Calculated properties

Task: estimate the HSE06 hybrid DFT result for a (1 1 1) slab of Mn$_3$Pt (Pm$\bar{3}$m) (4.1 Å film) (remark: doubtful).
Answer: work function φ 4.5 eV

Q: What does r2SCAN+D3(BJ) give for a (11$\bar{2}$0) slab of MgV$_4$AlC$_2$ (P$\bar{6}$m2) (7.3 Å film)?
A: The work function φ is 3.6 eV.

Q: What does r2SCAN+rVV10 give for a (0001) slab of Y$_2$Ga$_3$Al$_3$ (R$\bar{3}$m) (9.3 Å film)?
A: The work function φ is 3.7 eV.

Q: What does r2SCAN meta-GGA give for a substitutional molybdenum impurity at the nickel site (Mo$_{Ni}$) in nickel tantalate (P4$_2$/mnm) (1 in 4)?
A: The ΔE$_{sub}$ is 0.3 eV.

Task: estimate the r2SCAN meta-GGA result for a substitutional tantalum impurity at the zirconium site (Ta$_{Zr}$) (site 2 of 3) in HfZrC$_2$ (P3m1) (1 in 9).
Answer: lattice parameter along the a axis 3.295 Å, cell length c 16.14 Å, ⟨d$_{NN}$⟩ (dopant site, 6-fold coordination) 2.275 Å and relative change in volume per atom -1.023 %

Task: estimate the PET-OMat-S (machine-learned potential) result for a neutral Se interstitial in Cr4GeSe8 (F-43m) (26-atom cell, from the pure elements).
Answer: defect formation energy 1.5 eV

Q: What does r2SCAN meta-GGA give for the (11-20) surface of Ti4N3 (R-3m) (5.9 Å film)?
A: The near-Fermi-level density of states (DOS, window half-width ≈ 0.2 eV) is 0.667 states/eV per atom.

Q: What does HSE06 hybrid DFT give for a neutral thallium vacancy (V$_{Tl}$) (site 2 of 2) in SrTl$_2$SnCl$_6$ (R3) (30-atom cell)?
A: The computed largest gap near E$_F$ is 2.599 eV, the computed energy gap between occupied and unoccupied states is 0.952 eV, the total magnetization of the cell is 1 μ_B and the maximum local spin moment is 0.310 μ_B.

Task: estimate the r2SCAN meta-GGA result for V$_7$Pt (I4/mmm).
Answer: lattice parameter along the a axis 4.220 Å, cell length c 11.98 Å, crystallographic density D$_x$ 8.590 g/cc, mean nearest-neighbour distance 2.553 Å and minimum interatomic distance 2.532 Å

Q: What does HSE06 hybrid DFT give for Co substituting for Ni in BaIrNiSi2 (I-4m2) (1 in 5)?
A: The ΔE$_{sub}$ is 0.2 eV.

Task: estimate the r2SCAN+D3(BJ)-ATM result for Ag$_2$GeTe$_3$ (Cmc2$_1$).
Answer: volume per atom 31 A^3/atom

Task: estimate the AM05 result for a (0001) slab of RhCu$_3$Ga$_3$ (P6$_3$/m) (10.3 Å film) (remark: doubtful: it includes the strain energy of another functional's geometry).
Answer: γ$_{surf}$ 1.4 J m-2

Q: What does r2SCAN meta-GGA give for a (1 1 0) slab of Ir$_3$InAl$_2$ (P4/mmm) (8.4 Å film)?
A: The near-Fermi-level density of states (DOS, window half-width ≈ 0.2 eV) is 0.543 states/eV per atom.

Task: estimate the r2SCAN+rVV10 result for a neutral vanadium vacancy (Vac$_{V}$) in vanadium(III) oxyfluoride (P4$_1$2$_1$2) (24-atom cell).
Answer: total magnetization of the cell 11 μ_B and maximum local spin moment 1.589 μ_B

Task: estimate the optPBE-vdW result for a substitutional germanium impurity at the carbon site (Ge$_{C}$) in CV$_2$ (P$\bar{3}$m1) (1 in 9).
Answer: near-Fermi-level density of states (DOS, window half-width ≈ 0.4 eV) 0.706 states/eV per atom

Task: estimate the HSE06 hybrid DFT result for the (11-20) surface of MgLaNi2Si2 (P-3m1) (8.2 Å film).
Answer: work function φ 3.9 eV

Task: estimate the HISS result for the (110) surface of MoO2 (Fm-3m) (8.7 Å film).
Answer: maximum local spin moment 1.473 μ_B

Task: estimate the OFR2 result for a neutral tin vacancy (V$_{Sn}$) in Mg$_2$TiSn (P4/mmm) (32-atom cell).
Answer: near-Fermi-level density of states (DOS, window half-width ≈ 0.4 eV) 0.653 states/eV per atom

Q: What does MACE-MPA-0 (machine-learned potential) give for a substitutional arsenic impurity at the germanium site (As$_{Ge}$) (site 3 of 3) in ZrCo$_6$Ge$_6$ (Immm) (1 in 12)?
A: The ΔE$_{sub}$ is 0.2 eV.

Task: estimate the PBEsol+DMFT result for palladium monoselenide (P6$_3$/mmc).
Answer: largest paramagnetic-state d-shell local moment at long times 0.056 μ_B, largest unscreened (instantaneous) d-shell local moment 0.880 μ_B and mass enhancement factor 1.092

Task: estimate the r2SCAN-L result for a (0 1 0) slab of Ti$_2$Ni$_2$GeSi (Pmc2$_1$) (21.1 Å film) (remark: doubtful: it includes the strain energy of another functional's geometry).
Answer: γ$_{surf}$ 2.3 J m-2

Task: estimate the r2SCAN+D3(BJ) result for a freestanding sheet of Mg$_2$Ga$_2$S$_5$ (P$\bar{3}$m1) (2 layers).
Answer: E$_{vac}$ − E$_{VBM}$ 5.7 eV

Q: What does DFT (PBEsol) give for Au substituting for Cu (next to 3 Co and 9 Cu) in CoCu (R-3m) (6.25% Au)?
A: The near-Fermi-level density of states (DOS, window half-width ≈ 0.4 eV) is 0.733 states/eV per atom, the electron spin polarization in an energy window around E$_F$ is -49.77 %, the total magnetization of the cell is 25.92 μ_B and the maximum local spin moment is 1.694 μ_B.

Q: What does DFT (PBEsol) give for trinickel tetrasulfide (I4$_1$/amd)?
A: The near-Fermi-level density of states (DOS, window half-width ≈ 0.4 eV) is 0.613 states/eV per atom.